Ca2Mg3Al [R-3m] was studied in DFT-r2SCAN, where its shear modulus equals 26.1 GPa, its elastic modulus (E) equals 63.3 GPa, its Poisson ratio equals 0.21, its calculated density equals 1.90 g/cm3, its bulk modulus of elasticity equals 36.7 GPa and its A^U equals 0.32.
La5P4Te [Immm] was studied in r²SCAN+rVV10, where its mean atomic volume equals 28.8 Å³ per atom.
Within DFT-r2SCAN, KNa3In9 [Cmce] is found to have a per-atom electron population of the occupied K(3p) states of 6.0, a K 3p-band center vs. VBM (occupied states) of -15.33 eV, a per-atom electron population of the occupied In(5s) states of 1.1, an In 5s-band center vs. VBM (occupied states) of -5.49 eV, a per-atom electron population of the occupied In(5p) states of 2.2 and an In 5p-band center vs. VBM (occupied states) of -2.56 eV.
Zr3Pd2PtGa3 [P-6] was studied in DFT-r2SCAN, where its interband imaginary permittivity ε″ at 3 eV equals 16 and its interband imaginary permittivity ε″ at 5 eV equals 11.
Within DFT-r2SCAN, BiMg2AlO6 [R3] is found to have an electron band mass of 0.48 m0.
DyAuAl [Pnma] was studied in DFT-r2SCAN, where its mean Bader basin volume V_Bader of Dy equals 17.0 Å^3, its mean Bader basin volume V_Bader of Au equals 33.5 Å^3 and its mean Bader basin volume V_Bader of Al equals 11.2 Å^3.
Within DFT-r2SCAN, In12Ga4Ir2O15 [Pnn2] is found to have a mean Bader basin volume V_Bader of In of 17.4 Å^3, a mean Bader basin volume V_Bader of Ga of 8.6 Å^3, a mean Bader basin volume V_Bader of Ir of 25.5 Å^3 and a mean Bader basin volume V_Bader of O of 13.8 Å^3.
Within r²SCAN+rVV10, SrAu2Sb2 [P2_1/m] is found to have an interband imaginary permittivity ε″ at 3 eV of 15 and an interband imaginary permittivity ε″ at 5 eV of 6.5.
lithium superoxide (LiO2) [P2_1/c] was studied in DFT-r2SCAN, where its avg. Bader charge (Li) equals 0.90 e and its avg. Bader charge (O) equals -0.45 e.
Cu2CdSiSe2S2 [C2] was studied in r²SCAN shifted to the HSE06 gap, where its calculated absorption onset relative to the band gap equals 0.07 eV, its photon energy at which the direct absorption coefficient reaches 10 μm⁻¹ equals 3.11 eV, its linear absorption coefficient (direct transitions, 589 nm) equals 2.6 per μm and its maximum theoretical PV efficiency for a 0.5-micrometer-thick absorber (direct absorption only) equals 22.8 %.
Sc2AgGa2 [P4/mbm] was studied in DFT-r2SCAN, where its mean atomic volume equals 18.9 Å³ per atom.
Within DFT-r2SCAN, La2YPt9 [R-3m] is found to have a mean Bader basin volume V_Bader of La of 19.3 Å^3, a mean Bader basin volume V_Bader of Y of 15.7 Å^3 and a mean Bader basin volume V_Bader of Pt of 19.3 Å^3.
Within r²SCAN+U, BiNiAtO6 [P-31c] is found to have an electron band mass of 1.20 m0.
Within DFT-r2SCAN, HfMn3P2 [C2/m] is found to have an avg. Bader charge (Hf) of 1.67 e, an avg. Bader charge (Mn) of 0.37 e and an avg. Bader charge (P) of -1.40 e.
C12H10Cl2N2S2 [Cc] was studied in r²SCAN + spin-orbit coupling, where its energy separation of the spin-split valence bands equals 0.00 meV and its magnitude of the conduction-band spin splitting equals 1 meV.
Sc4NiPt2Zn [R-3m] was studied in DFT-r2SCAN, where its color coordinate L* equals 66, its CIELAB a* equals 6, its yellowness (b*) equals 9 and its C*_ab equals 11.
Within DFT-r2SCAN, Pr11Ni4In9 [Cmmm] is found to have a ΔE_f of -0.56 eV atom⁻¹.
Within DFT-r2SCAN, Zr12AlSn3 [P4/mmm] is found to have a mean Bader basin volume V_Bader of Zr of 19.6 Å^3, a mean Bader basin volume V_Bader of Al of 24.7 Å^3 and a mean Bader basin volume V_Bader of Sn of 30.4 Å^3.
YScO3 [P63cm] was studied in DFT-HSE06, where its calculated minimum direct band gap equals 4.87 eV and its calculated band gap in the presence of spin-orbit coupling equals 4.86 eV. When YScO3 (phase not stated) is measured, the band gap is 5.8 eV (film, co-sputtered on Ge).
Cs2MgCdAs2 [P-4m2] was studied in r²SCAN+rVV10 shifted to the HSE06 gap, where its ordinary refractive index at 589 nm equals 3.25 and its refractive index n_c at 589 nm equals 3.05.
Within DFT-r2SCAN, Y2FeIr4P3 [P-4m2] is found to have a slope of ln(magnetic moment) vs. ln(volume) of 0.96 and a bulk modulus of elasticity of 203 GPa.
Ti2PtCu [I4/mmm] was studied in DFT-r2SCAN, where its mean imaginary part of the interband dielectric function from 800 to 2500 nm equals 37.
Within DFT-r2SCAN, Ca3Ir4In7 [C2/m] is found to have a DOS at E_F of 0.45 per eV per atom.
Within DFT-r2SCAN, FePt2 [Cmcm] is found to have a saturation magnetization of 1.06 T and a spin polarization of the density of states at the Fermi level of -50 %.
Within DFT-r2SCAN, Sr2Cu5Zn4 [Fmmm] is found to have a bulk modulus of 69 GPa.
Within DFT-r2SCAN, Mn4Pd5In [Pmmm] is found to have a maximum local spin magnetic moment μ_spin within a sphere of 4.15 μB.
Within DFT-r2SCAN, SrNiPdP2 [I-4m2] is found to have a color coordinate L* of 70, a CIELAB a* of 6, a yellowness (b*) of -6 and a C*_ab of 8.
Within DFT-r2SCAN, Ca2Mg2Cu [Ibam] (remark: elastically unstable) is found to have an elastic stiffness constant C44 of 20.7 GPa, an elastic stiffness constant C55 of -4.1 GPa and an elastic stiffness constant C66 of 11.8 GPa.
Tl3PbMn2Cl9 [P-3m1] was studied in r²SCAN+U+rVV10 shifted to the HSE06 gap, where its photon energy at which the direct absorption coefficient reaches 1 μm⁻¹ equals 4.43 eV, its calculated absorption onset relative to the band gap equals 0.13 eV, its photon energy at which the direct absorption coefficient reaches 10 μm⁻¹ equals 4.95 eV, its linear absorption coefficient (direct transitions, 589 nm) equals 0.00 per μm and its maximum theoretical PV efficiency for a 0.5-micrometer-thick absorber (direct absorption only) equals 0.0 %.
Sc3Zn3In2 [Cmcm] was studied in DFT-r2SCAN, where its per-atom electron population of the occupied In(5p) states equals 3.1 and its In 5p-band center vs. E_F (occupied states) equals -2.63 eV.
Within r²SCAN+rVV10, C6H2N2S2 [P-1] is found to have a ratio of bulk modulus to shear modulus of 2.11, a longitudinal sound velocity of 3.73 km s⁻¹, a transverse sound velocity of 2.01 km s⁻¹, a Debye velocity of 2.24 km s⁻¹, a Θ_D of 281 K and an amorphous limit of the lattice thermal conductivity of 0.77 W/m-K.
Within r²SCAN+rVV10, RbCaTaS4 [P2_1/m] is found to have a Ca quadrupolar coupling magnitude of 1.94 MHz, a highest NQR transition frequency for Ca of 0.408 MHz, an electric field gradient (EFG) V_zz at tantalum nuclei of -11.0 ×10²¹ V/m², an asymmetry parameter of the electric field gradient at Ta of 0.75, a Ta quadrupolar coupling magnitude of 845 MHz and a highest NQR transition frequency for Ta of 170 MHz.